| crystal | space group | system | theory | remark | result | measured |
|---|---|---|---|---|---|---|
| La2CdPtO6 | R-3 | uniaxial strain ∥ [1-100]: +1.2% | PET-OMAD-S+D3(BJ) (machine-learned potential) | - | average volume per atom 13.5 Å^3/atom | - |
| Ta4IrCu3 | Pmmm | - | HSE06 | - | average volume per atom 15.1 Å^3/atom | - |
| Sr3Bi2Se4Te2 | R-3m | - | rVV10 | - | C13 26.06 GPa; C33 51.64 GPa; C44 27.50 GPa; Poisson's ratio (Voigt–Reuss–Hill average) 0.253 | - |
| NbSn2S2Se4 | P3m1 | -1.2% biaxial strain in the (0001) plane | rev-vdW-DF2 | - | computed E_gap 0.00 eV | - |
| AgGaSO | C2 | - | GW (G0W0@r²SCAN) | doubtful: a label or description may not fit the structure that was computed | median energy of optical transitions 7.318 eV | - |
| B2SbAs | Cm | - | PET-OMat-S (machine-learned potential) | - | average volume per atom 16.2 Å^3/atom | - |
| Ti3Fe2Pd | P4/mmm | (001) in-plane biaxial strain of +2% | r2SCAN | - | average volume per atom 13.9 Å^3/atom | - |
| In2GaAlO6 | Cm | (010) in-plane biaxial strain of -0.5% | r2SCAN | - | average volume per atom 11.5 Å^3/atom | - |
| TaRe2S4Se2 | P3m1 | - | RPA@r²SCAN | - | formation energy per atom -0.53 eV atom⁻¹ | - |
| CuCoSnSe4 | Imma | - | HSE06 | - | computed lowest direct band-gap energy E_dir 0.634 eV | - |
| Hg7Se6Te | R3m | - | SevenNet-l3i5 (machine-learned potential) | - | average volume per atom 31.8 Å^3/atom | - |
| Y3NiIn5 | P-62m | - | r2SCAN | - | formation energy per atom -0.61 eV atom⁻¹ | - |
| GePb2 | P-3m1 | - | WC | - | N(E) within ~0.4 eV of EF 0.533 states/eV per atom | - |
| NiPdIn2 | Pmm2 | -1% biaxial strain in the (001) plane | r²SCAN+rVV10 | - | N(E) within ~0.4 eV of EF 0.376 states/eV per atom; E_strain 2.167 meV per atom; mean in-plane normal stress in the tension-positive convention -2.196 GPa | - |
| Ag6BiSbTe4Se4 | P1 | - | PET-MAD-S 1.6 (machine-learned potential) | - | Hill shear modulus 7.42 GPa; E_VRH 20.63 GPa; Poisson's ratio (Voigt–Reuss–Hill average) 0.389; aggregate compressional wave velocity VP 2.590 km/s; transverse elastic wave velocity in the polycrystal 1.102 km/s; elastic Debye temperature θD 118.5 K | - |
| TaCo2 | Fd-3m | (001) in-plane biaxial strain of -1.5% | PBEsol | - | D_calc 13.76 g/cm^3; nearest-neighbor distance averaged over all atoms 2.449 Å; minimum first-shell coordination distance d_min of Co 2.313 Å; maximum first-shell bond length around cobalt 2.348 Å; out-of-plane strain normal to (001) 1.413 % | unstrained TaCo2 (α, MgZn2 type, P63/mmc): density 12.73 g/cm³ (X-ray density, X-ray diffraction) |